Computed values

Compound  Symmetry  Theory  Average Pd 3d5/2 binding energy (core-hole method) [eV]  ΔEB of Pd 3d5/2 (max − min over sites) [eV]
Lu2PdSi3  C2221  r2SCAN, with a core hole  337.31  0.00
Sc2PdSi3  P63/mmc  r2SCAN, with a core hole  337.55  0.00